DFT results

α-cristobalite SiO2(101) with 4.9 single silanols per nm², band of the Si-O stretch of OH bonded to Si (mixed with the bend of OH bonded to Si; motion of the slab's own bonds; 8 modes per cell) at the reacting site before the step O-H* + MoCl5 → O-MoCl4* + HCl, 1.6 nm² cell by r²SCAN+rVV10 (remark: not checked against measurements) → per-cell infrared absorption intensity for light polarized normal to the surface 620 km/mol